formula & space group & case & method & remark & initial-state chemical shift of the oxygen 1s binding energy for one atom 1.1 Å from the centre of the defect, referenced to the perfect lattice [eV] & initial-state chemical shift of the oxygen 1s binding energy for one atom 1.9 Å from the centre of the defect, referenced to the perfect lattice [eV] & initial-state chemical shift of the oxygen 1s binding energy for one atom 2.1 Å from the centre of the defect, referenced to the perfect lattice [eV] & initial-state chemical shift of the silicon 2p binding energy for one atom 2.8 Å from the centre of the defect, referenced to the perfect lattice [eV] & initial-state chemical shift of the silicon 2p binding energy for one atom 3.0 Å from the centre of the defect, referenced to the perfect lattice [eV] & initial-state chemical shift of the silicon 2p binding energy for one atom 3.1 Å from the centre of the defect, referenced to the perfect lattice [eV] \\
\hline
α-quartz silica & #154 & $\mathrm{S_{O}}$–$\mathrm{Al_{Si}}$, charge +1 & r2SCAN meta-GGA & such values missed their lab check & 3.23 & -0.01 & 0.02 & 1.50 & 1.06 & 0.44 \\